Calculations on a vacant oxygen site paired with carbon on the silicon site in low quartz (SiO2) (total magnetic moment 0 μB for q = 0 and 1 μB for q = -1, metastable configuration at q = 0) with HISS (remark: it has rearranged away from the named sites; such barriers missed their lab check, and real ones can be far lower) yield a ΔE_b for electron capture, q = 0 (classical, from potential energy curves along the configuration coordinate) of 0.30 eV and an activation barrier for capture of an electron at charge 0, Marcus model of 0.30 eV.
Calculations on the etch step H2O2(g) → H2O (near the surface, with no covalent bond to it) + O (on a further Si and a further Si), with the surface's Si-Si parted (the first reaction of H2O2 near the Si-Ge back bond of (*Ge)2(*GeH)SiH) on (100) surface of Si0.5Ge0.5 in the 2×1 reconstruction with one H at each end of every dimer (near the site: one Ge that starts bonded to Si at 2.39, Si at 2.40, Si at 2.44 and Ge at 2.45 Å, 1.22 nm² cell) with r2SCAN+rVV10 (remark: one random arrangement of the alloy) yield a TS bond distance of the O–O bond cleaved in the reaction of 1.74 angstrom and a lower bound on the imaginary frequency of the transition state of 409 cm-1.
Calculations on gaseous MoCl4(OEt) (name: tetrachloro(ethoxo)molybdenum) with binary-encounter-Bethe (BEB) theory on G0W0 levels//ωB97X-D3(BJ) (remark: not checked against measurements) yield a 10 eV total electron ionisation (EI) cross-section of 0.0520 Å², a 12 eV total electron ionisation (EI) cross-section of 0.746 Å², a 15 eV total electron ionisation (EI) cross-section of 3.85 Å², a 20 eV total electron ionisation (EI) cross-section of 10.0 Å², a 30 eV total electron ionisation (EI) cross-section of 18.3 Å² and a 50 eV total electron ionisation (EI) cross-section of 24.9 Å².
Calculations on a lone Mg ad-atom directly on TiC(100), with no layer in between with transition-state theory on r2SCAN+rVV10 (remark: this method missed its lab check on barriers) yield a k_hop per path along the easiest direction (T = 25 °C) of 6.9e+07 s⁻¹, a k_hop per path along the easiest direction (T = 100 °C) of 5.3e+08 s⁻¹, a k_hop per path along the easiest direction (T = 250 °C) of 5.4e+09 s⁻¹ and a k_hop per path along the easiest direction (T = 400 °C) of 1.9e+10 s⁻¹.